Calculated properties

Compound & Case & Method & Remark & C 1s binding energy (referenced to the vacuum level of the adsorbate-free surface, calibrated to one measured line) [eV] \\
\hline
low-cristobalite SiO$_2$ (101) facet terminated by single silanols at 4.9/nm² & C atom (in C6H18N3V; bonded to 3 H and N; one of 6 alike) of the adsorbed product of the step O-H* + V(NMe2)4 → O-V(NMe2)3* + HNMe2, coverage 0.61 per nm² & r2SCAN ΔSCF on r2SCAN+rVV10 geometries & its lab check passed, but had no case like this; the product may have lower forms & 290.96 \\
clean amorphous HfO$_2$ & C atom (in C5H7O2; bonded to H and 2 C) of reacted acetylacetone (enol) (split into C5H7O2 (on Hf) and H (on O)), coverage 0.84 per nm² & HSE06 ΔSCF on r2SCAN+rVV10 geometries & its lab check passed, but had no case like this; one small patch, and a learned potential made the glass; other products may be lower & 290.36 \\
hydroxyl-terminated α-Al$_2$O$_3$(0001) at a bridging OH coverage of 15.3 nm⁻² & C atom (in C6H14AlO2; bonded to H, O and 2 C; one of 2 alike) of the adsorbed product of the step O-H* + Al(OiPr)3 → O-Al(OiPr)2* + iPrOH, coverage 0.73 per nm² & PBEsol ΔSCF on r2SCAN+rVV10 geometries & its lab check passed, but had no case like this; the product may have lower forms & 290.24 \\